HSE06-D3(BJ)//r2SCAN+rVV10 with a CCSD(T) cluster correction run on OH-terminated α-cristobalite SiO2(101) with 4.9 OH nm⁻² as single silanols, reaction O-SiH3* + Me2NNH2 → O-SiH2(NHNMe2)* + H2 (co-reactant's ligand exchange; following O-H* + SiH3(NiPr2) → O-SiH3* + HNiPr2; the grafted Si is bonded to one O of the surface), 1.63 nm² cell (remark: r2SCAN+rVV10 missed its lab check on barriers) finished: reaction barrier with respect to the adsorbed initial state = 1.71 eV, barrier height measured from the separated reactants = 0.77 eV, reverse barrier height measured from the adsorbed product state = 1.72 eV
r²SCAN run on diffusion of H along the Rh(111)–β-Si3N4(0001) coincidence boundary, matched at 25:3 surface cells, rotated by 30°, Si3N4 strained by 2% and 2% (remark: this method missed its lab check; an idealized interface) finished: segregation energy referenced to the solute's lowest-energy site in bulk Rh (negative values favor segregation) = -0.75 eV
harmonic transition-state theory on RPBE//rev-vdW-DF2 run on surface step chd* → cyclo[CH2CHCHCHCHCH]* + H* on the Mo(110) surface carrying 3.6 preadsorbed N(CH3)2 per nm², 1.12 nm² cell, chd: 1,3-cyclohexadiene (remark: the layer rearranges into a higher form than its reference, and a lower one may exist; any barrier to entering the layer is left out; may be too fast, as any rise to the separated fragments isn't counted) finished: log10 of the reactive sticking coefficient at 300 °C, neglecting site blocking by the layer = -19.0
DD-PBE0 on HSE06 geometries run on α-aluminium oxide, vacant aluminum site next to hafnium substituting for aluminum (Va_{Al}–Hf_{Al}), charge -3, spin 1/2, about C1 symmetry, nucleus: Hf with 6 O at 1.91 to 2.26 Å, part of the defect and with the most spin (remark: hardly checked against measurements for such a metal; the orbital term is left out, and may be large; the isotropic part lacks core polarization) finished: A_iso(¹⁷⁷Hf) = -132 MHz, axial part (A∥ − A_iso)/2 of the ¹⁷⁷Hf hyperfine tensor = -20.3 MHz
HSE06 ΔSCF on r2SCAN+rVV10 geometries run on bare Cu2O(111), C atom (bonded to 3 H and C; one of 2 alike) of intact adsorbed iPrOH, coverage 0.81 per nm² (remark: its lab check passed, but had no case like this; another termination may be more stable; the surface is metastable, as it has a lower form; includes a rearrangement of the slab) finished: binding energy Eb of the carbon 1s level with respect to the vacuum level of the surface without adsorbates (calibrated to one measured line) = 290.34 eV
BEEF-vdW on rev-vdW-DF2 geometries run on OH-terminated 4H-SiC(0001), one OH per outermost Si atom, ordered monolayer of the silanetriol C12H25F3O3Si (O-H* + R-Si(OH)3 → O-Si(OH)2R* + H2O, R = 12,12,12-trifluorododecyl) (remark: not checked against measurements; on the hexagonally stacked one of this polytype's two terraces; the silanes aren't cross-linked; a small difference, which magnifies errors) finished: ΔE_rxn per additional molecule for a coverage change from 3.49 to 4.07 nm⁻² (exothermic if negative) = -0.4 eV, ΔE_rxn per additional molecule for a coverage change from 4.07 to 4.88 nm⁻² (exothermic if negative) = 4.7 eV
PBEsol run on isolated Pt adatom at the A step of stepped Pd(111) (square microfacet) (remark: the adatom is metastable, as it's lower once it enters or rearranges the surface) finished: adatom energy at the step bottom relative to the terrace = -1.133 eV
rev-vdW-DF2 + harmonic transition-state theory run on diffusion of subsurface H toward the stepped Rh(211) surface, 1.4 H atoms/nm², from its most stable site 2.15 to 4.3 Å deep to that up to 2.15 Å deep, no tunneling (remark: this method missed its lab check) finished: log10 of the rate coefficient in 1/s at 200 °C = 7.3, log10 of the rate coefficient in 1/s at 300 °C = 8.3, log10 of the rate coefficient in 1/s at 400 °C = 8.9
r2SCAN+rVV10 run on ferroelectric t-PbZr0.5Ti0.5O3(001) (space group P4mm) between O-terminated IrO2(101) electrodes in short circuit, 11 cation planes thick, ending in PbO, ordered alloy, rutile IrO2 strained to fit the film, single domain, planes counted from the interface that the polarization points away from (remark: not checked against measurements; the electrode is strained by up to 5.9%; an interface reacted) finished: polar cation–anion offset (out of plane, cation plane no. 7) = 0.45 Å, polar cation–anion offset (out of plane, cation plane no. 8) = 0.34 Å, polar cation–anion offset (out of plane, cation plane no. 9) = 0.45 Å, polar cation–anion offset (out of plane, cation plane no. 10) = 0.34 Å, polar cation–anion offset (out of plane, cation plane no. 11) = 0.51 Å
optB88-vdW//rev-vdW-DF2 run on the reaction Al(CH3CH(CH2)CH3)F* → Al(CH3CH(CH2)CH3)* + F* on Al/Ru-terminated RuAl(110) (remark: the same calculation in rev-vdW-DF2 missed its lab check; the top lies below the separated reactants or products) finished: barrier height from the adsorbed reactant to the transition state = 0.44 eV
HSE06 at r2SCAN's lattice run on HfO2 (Pca21), Sc on Hf's site next to interstitial H, charge 0, C1 symmetry, local vibrational mode: the 3rd highest of 3, a bend or wag of H across its bond to O (remark: may lie within the host's longitudinal optical band) finished: wave number within the harmonic approximation = 809 cm⁻¹
RPBE//r2SCAN+rVV10 run on pristine AlN(10-10), reaction NH2N(CH3)2(g) → NH2* + N(CH3)2* (dissociative adsorption; NH2 goes to the N atom and N(CH3)2 to the Al atom) at two top atoms that face each other across a trough (bare Al and bare N), 1.23 nm² cell (remark: not checked against measurements) finished: binding energy of the reactant to the surface (negative if bound) = -1.57 eV, reaction energy relative to the separated reactants = -0.05 eV
rev-vdW-DF2 on r2SCAN+rVV10 geometries run on amorphous SiOCN containing 11 atomic percent hydrogen (modeled as Si40O40N18C10H14), reaction Si-C + HCl → Si-Cl + H-C of one molecule with one Si-C bond, at one 1.98 Å bond picked for a low transition state, with the attacked Si bonded to 3 O and 1 C, and the leaving C to 2 H and 2 Si at angles of 101°, 102° and 140° to the bond (remark: barely checked against measurements; the glass is a bond-switching model; probably about 0.2 eV too low, to judge by coupled cluster on molecules; a higher saddle may lie on the way) finished: activation energy Ea from the lowest-energy pre-reaction state at the bond = 0.86 eV
r2SCAN ΔSCF run on stack of ZrO2 (monoclinic, (010) orientation) between TiN(001) electrodes with its oxygen content raised by 5.5 atoms/nm², O atom (bonded to 1 Mg at 1.99 Å and 2 Zr at 2.00 to 2.05 Å; bonded to the added Mg; 4.2 Å into the monoclinic ZrO2(010) from the electrode's outer plane) at Mg on Zr's site (3.2 Å into the monoclinic ZrO2(010) from the electrode's outer plane) in a stack (remark: atoms' shifts narrowly missed their lab check; one small model of the interface; includes a wider rearrangement of the stack) finished: O 1s binding energy shift with respect to the same atom without the defect = -0.16 eV
HSE06 (relaxed in HSE06) run on an O vacancy in amorphous Sn-Zn oxide (Sn:Zn = 2:1) (remark: a learned potential made the glass; probably too shallow; leaves out levels buried in the valence band; some of its traps are shallow in r2SCAN, and may ionise in a larger cell) finished: inter-site standard deviation of the occupied defect-state Kohn-Sham eigenvalue, charge 0 = 0.37 eV
ωB97M-V//ωB97X-D3(BJ) run on the gas-phase protolysis MoO2(acac)2 + HN(CH3)2 → MoO2(N(CH3)2)(acac) + Hacac, Hacac: acetylacetone (enol), acac: acetylacetonate finished: Eckart tunnelling correction κ for the highest-energy TS at 100 °C = 1, Eckart tunnelling correction κ for the highest-energy TS at 200 °C = 1, Eckart tunnelling correction κ for the highest-energy TS at 300 °C = 1, Eckart tunnelling correction κ for the highest-energy TS at 400 °C = 1